Computed values

## (110)-oriented Ba$_2$InBi surface in Amm2, t$_{film}$ = 3.6 Å
PBE results
surface energy: 0.38 J/m2

## Co$_3$Ge$_2$ in P$\bar{6}$m2
LDA results
remark: doubtful: it includes the strain energy of another functional's geometry
E$_f$: -0.11 eV/atom

## SrHfZnCd3Sb4 in Pm
MACE-MPA-0 (machine-learned potential) results
v$_t$ (polycrystal): 1.402 km s⁻¹
Debye temperature from elastic constants: 156.9 K

## TiO, (10-11) film, about 7 Å thick
r2SCAN results
electron work function: 3.47 eV

## CsKTaCl$_6$ in I$\bar{4}$m2
PBE results
V/N: 31.0 Å³ per atom

## AgBiMo$_2$O$_8$ in I$\bar{4}$
PBE results
E$_f$: -1.63 eV/atom

## RuNiCu3 in I4mm
LDA results
DOS near E$_F$ (about ±0.2 eV): 1.012 states/eV per atom

## CsK$_3$ in P4/mmm
LDA results
V/N: 63.2 Å³ per atom